- Ni5Zr3Te6 [Cm, monoclinic]: r2SCAN+rVV10 mass per unit volume 7.19 g/cc, energy of cohesion 4.74 eV atom⁻¹, density of states at the Fermi energy 0.235 per eV per atom
- LaMg2H7 [P41212, tetragonal]: hybrid DFT (HSE06) calculated bandgap 3.7 eV
- NaCrO2 [I-4, tetragonal]: DFT (r2SCAN) maximum local magnetic moment 2.86 Bohr magnetons, μ_0M_s 0.70 T, min(E_non-FM) − E_FM 11 meV per magnetic atom
- Zr2Al3C4 [P63/mmc, hexagonal]: DFT (PBE) formation enthalpy -0.5 eV atom⁻¹
- Cs2CaThO4 [Pnnm, orthorhombic]: DFT (r2SCAN) formation enthalpy -2.8 eV atom⁻¹
- Mg2TiB6 [P6/mmm, hexagonal]: DFT (PBE) net magnetic moment μ 0.0 Bohr magnetons per atom
- NaTaO2 [P63/mmc, hexagonal]: hybrid DFT (HSE06) calculated minimum vertical gap between the valence and conduction bands 2.38 eV
- Gd2Mn7Bi9 [P-3m1]: r2SCAN+rVV10 mean atomic volume 26 Å³/atom